First-principles data

| Crystal | Symmetry | System | Functional | Remark | Result |
|---|---|---|---|---|---|
| zinc-blende AlAs | F-43m | Hf on Al's site, charge +1, no free-carrier scattering, 1e20 defects/cm³ | r²SCAN + T-matrix and Boltzmann transport | this method missed its lab check on dopants that give free carriers; the defect's scattering is probably a little low | mean phonon-defect scattering rate (0.5 THz) 0.10 ns⁻¹; mean phonon-defect scattering rate (1 THz) 2.6 ns⁻¹; mean phonon-defect scattering rate (1.5 THz) 54 ns⁻¹; mean phonon-defect scattering rate (2 THz) 200 ns⁻¹; mean phonon-defect scattering rate (3 THz) 74 ns⁻¹; mean phonon-defect scattering rate (4 THz) 62 ns⁻¹ |
| Mo | Im-3m, cubic | bound vacancy–argon pair, 14-fold Mo-coordinated Ar, vacancy E_f included, Ar chemical potential set by Ar gas | PBEsol on rescaled r²SCAN geometries | not checked against measurements | solution energy (without zero-point energy) 7.76 eV; solution energy (with zero-point energy from r2SCAN) 7.79 eV |
| step in which adsorbed Rh(C2H5)F5 and adsorbed H react to give adsorbed RhF5 and adsorbed C2H6 on Rh(111) | - | - | r²SCAN+rVV10//rev-vdW-DF2 | the same calculation in rev-vdW-DF2 missed its lab check; the energy of spin polarization is rev-vdW-DF2's; only an estimate, as no saddle converged; the slab's lower magnetic state isn't used | activation barrier from the separately adsorbed reactants 1.48 eV |
| Pt | Fm-3m, cubic | slip by 1/6[11-2] on the (111) plane, 2% biaxial compressive strain in the plane | r2SCAN meta-GGA | not checked against measurements | greatest restoring stress (relaxed only along the normal) 2.62 GPa; fault energy after the whole slip (relaxed only along the normal) 242 mJ/m² |
| Cl-exchanged hydroxylated wurtzite ZnO(0001) (initially 5.6 bridging OH per nm², 3.7 OH per nm² converted to Cl) | - | periodic surface cell, 1.08 nm² in area | HSE06//r²SCAN+rVV10 | the polar slab has an unscreened field | highest occupied level of the slab's upper half (relative to vacuum) -7.48 eV; lowest unoccupied level of the slab's upper half (relative to vacuum) -4.48 eV |
| borophosphosilicate glass with a 3:2:14 molar ratio of boron to phosphorus to silicon (model composition Si28B6P4O75) | - | one HF molecule | transition-state theory on rev-vdW-DF2 on r²SCAN+rVV10 geometries | not checked against measurements; the glass is a bond-switching model; for the intact gas, which may also react with the glass; uncertain by an order of magnitude or more; a real film may be far more permeable | log10 of the permeability in mol/(m s Pa) (dilute gas, 200 °C, median over 5 cells) -15.3; log10 of the permeability in mol/(m s Pa) (dilute gas, 400 °C, median over 5 cells) -15.2; log10 of the permeability in mol/(m s Pa) (dilute gas, 900 °C, median over 5 cells) -15.0 |
| bare (110) face of RuAl | - | Cl atom (in Cl3MoO; bonded to Mo) of reacted MoOCl4 (split into Cl3MoO (on Al and Ru) and Cl (on Al and Ru)), coverage 1.00 × 10¹⁴ cm⁻² | r²SCAN ΔSCF on r²SCAN+rVV10 geometries | not checked against measurements; other products may be lower | core-level Cl 2p3/2 binding-energy shift (relative to Cl bonded to Mo in gaseous MoOCl4, after adding the adsorbate-free surface's work function) -3.08 eV; initial-state part of the Cl 2p3/2 shift (relative to Cl bonded to Mo in gaseous MoOCl4, after adding the adsorbate-free surface's work function) -1.19 eV; final-state (screening) part of the Cl 2p3/2 shift (relative to Cl bonded to Mo in gaseous MoOCl4, after adding the adsorbate-free surface's work function) -1.89 eV |
| amorphous Si2N2O functionalized with NH2 at 1.7/nm², OH at 3.4/nm² and NH at 3.4/nm² | - | reaction SiCl4 → SiCl3* + Cl*, A = 1.18 nm², P = 10 Pa | transition-state theory on ωB97M-V//r²SCAN+rVV10 | r2SCAN+rVV10 missed its lab check on sticking probabilities; its edge-sharing tetrahedra may be unusually reactive; one patch of a glass that a learned potential made; the slab has a lower form; with estimated vibrations | log10 of the rate constant of the reaction from the adsorbed state in s⁻¹ (250 °C) 4.4 |
| H-elimination step SiHN(C(CH3)(NCH3))(CH3)(ad) → SiN(C(CH3)(NCH3))(CH3)(ad) + H(ad) on Ru(10-11) | - | - | harmonic transition-state theory on optB88-vdW//rev-vdW-DF2 | the same calculation in rev-vdW-DF2 missed its lab check on barriers; no saddle, as the path falls straight to the products | log10 of the forward rate constant in s⁻¹ (200 °C) 8.5; log10 of the forward rate constant in s⁻¹ (300 °C) 9.3; log10 of the forward rate constant in s⁻¹ (400 °C) 9.9; log10 of the backward rate constant in s⁻¹ (300 °C, per site at unit coverages) 5.3 |
| polar o-ZrO2 with 6.25% of the cations replaced by Ba and 3.12% of the O sites left vacant as compensation | - | (111) film, in-plane biaxial strain +2%, a single quasi-random Zr30Ba2O62 configuration | r²SCAN+rVV10 | the polar phase is strongly distorted | mean Bader charge of Ba 1.55 e; mean Bader charge of Zr 2.68 e; mean Bader charge of O -1.35 e |
| isolated system of one neutral cesium atom and one neutral lutetium atom | - | energies in the center-of-mass system, classical scattering by the repulsive branch of the lowest state identified | scalar-relativistic PBE0 | not checked against measurements | momentum-transfer cross section (at 100 eV) 5.98 Å²; momentum-transfer cross section (at 300 eV) 3.73 Å²; momentum-transfer cross section (at 1000 eV) 2.09 Å²; momentum-transfer cross section (at 3000 eV) 1.18 Å² |
| transition state for gas-phase ligand exchange between CuCl and Si2H6 to give CuH and SiH3SiH2Cl | - | on the S = 0 spin surface | ωB97X-D3(BJ) | - | magnitude of the imaginary frequency 152 cm-1; Cu-Si distance (additional bond between the two reactants) 2.29 Å; Cu-Si Mayer bond order (additional bond between the two reactants) 0.61; total Hirshfeld charge on the first reactant's atoms 0.08 e |